FePt (Pmma) by r2SCAN + SOC → MAE per unit volume 3.85 MJ/m³, magnetic anisotropy ΔE 0.67 meV per magnetic atom, magnetic anisotropy field H_K 6.4 T, magnetic hardness parameter κ 1.46, BH_max limit 454 kJ/m³ [measured: FePt (L1_0, P4/mmm): magnetic anisotropy constant = 7 MJ/m³ (K1)]
triclinic MnAl2SeS3 (No. 1) by r²SCAN → square root of the a-axis mean-square displacement of Se at 298 K 0.101 Å, r.m.s. amplitude of vibration of selenium parallel to the b axis at 298 K 0.104 Å, rms displacement of Se along c at 298 K 0.113 Å, square root of the a-axis mean-square displacement of S at 298 K 0.104 Å, r.m.s. amplitude of vibration of sulfur parallel to the b axis at 298 K 0.103 Å, rms displacement of S along c at 298 K 0.099 Å
Ba6PtP2 (C2/m) by r2SCAN+rVV10 → net spin moment 0.00 μB/atom
a-TiO (atomic ratio Ti:O = 33.3:66.7), carbon in an interstitial position by HSE (remark: this method missed its lab check; a learned potential made the glass; only 2 of 6 sites gave a value) → site-to-site standard deviation of the vertical transition level (-2 → -1) relative to the valence band maximum 0.35 eV
monoclinic titanium niobate (No. 8) by r2SCAN + SOC (remark: The holes are so heavy that they may hop rather than move in bands, which the calculation assumes) → relaxation-time-normalized electrical conductivity of the undoped crystal at 900 K 8.4e-05 ×10¹⁸ per Ω m s
TeO2(110)/cubic ZnS(111)A by r2SCAN+rVV10 → potential step due to the interface dipole -0.93 eV
orthorhombic Eu2PdAuIn4 intermetallic (No. 38), Mössbauer signal from 197Au nuclei by r²SCAN → Au quadrupole splitting -0.90 mm/s, principal EFG component V_zz at the Au site -8.39 ×10²¹ V/m², η_Q(Au) 0.27
tetragonal MgIr2Al2 intermetallic (No. 127), Mössbauer signal from 193Ir nuclei by r²SCAN → Ir quadrupole splitting -4.17 mm/s, principal EFG component V_zz at the Ir site -25.5 ×10²¹ V/m², η_Q(Ir) 0.62
monoclinic Sr3Au2In4 intermetallic (No. 12) by r²SCAN → principal EFG component V_zz at the Au site 38.3 ×10²¹ V/m², η_Q(Au) 0.09, Au NQCC (absolute value) 507 MHz, highest ν_NQR(Au) 254 MHz
triclinic calcium manganese oxide CaMn2O4 (No. 2) by r2SCAN + SOC → orbital contribution to the Mn magnetic moment with spins oriented along [1 0.47 −0.39] -0.019 μ_B, orbital contribution to the Mn magnetic moment with spins oriented along [1 −0.66 0.82] -0.002 μ_B
orthorhombic molybdenum chromium phosphide MoCrP (No. 62) by r2SCAN + SOC → μ_orb of Cr (spins ∥ b) 0.015 μ_B, chromium orbital moment m_orb for S ∥ a 0.013 μ_B
pyrite-type SnO2 (Pa-3), V on Sn's site, in the growth that favours it most by r2SCAN with HSE06 band edges (remark: further charges may be stable) → defect formation energy at mid-gap 0.38 eV